formula & symmetry & method & mean atomic volume [A^3/atom] \\
\hline
AgIn12Bi3 & P4/mmm & DFT (r2SCAN) & 27.3 \\
TaVF6 & R-3m & r2SCAN+U & 16.4 \\
Ca2MgRh2Sn3 & Cm & DFT (r2SCAN) & 22.1 \\
Ra3Mg2Sb4 & C2/m & r2SCAN+rVV10 & 37.3 \\
Ta5Mo2 & C2/m & DFT (r2SCAN) & 17.3 \\
Sr2TmBiO6 & R-3 & DFT (r2SCAN) & 14.6 \\
NiPtCuIn & F-43m & DFT (r2SCAN) & 14.4 \\
Cs4CaSn3Se9 & R3 & r2SCAN+rVV10 & 33.8 \\
K2Cd2Si2O7 & P-31m & DFT (r2SCAN) & 13.0 \\
Y3Ga3Ge & Imm2 & DFT (r2SCAN) & 22.4 \\
PtSe2Br6 & P-1 & r2SCAN+rVV10 & 30.1 \\
CrZr3S8 & R-3m & r2SCAN+rVV10 & 22.0 \\
CsNaNp2Cl8 & C2/m & r2SCAN+rVV10 & 28.4 \\
SrCa4Al5Sn & P-6m2 & DFT (r2SCAN) & 26.2 \\
Ba3Pt & Cmcm & r2SCAN+rVV10 & 43.5 \\
Ba10NiTi8NbO30 & I4/mmm & r2SCAN+U & 13.0 \\